Calculated properties

Sb2Te3, recoil event initiated on the tellurium sublattice, tetradymite structure, bonded to 3 Sb, 140-atom cell at 0 K, at r2SCAN+rVV10's lattice, kicked along [0.68 -1 0.32 0.05], 28° from pointing at a bonded neighbour, on a line that passes 1.2 Å from the Te atom 4.1 Å ahead
functional: r²SCAN molecular dynamics
remark: not checked against measurements
threshold displacement energy (for any lasting damage): 18.0 eV
threshold displacement energy (for a Frenkel pair, not necessarily of the struck atom): 18.0 eV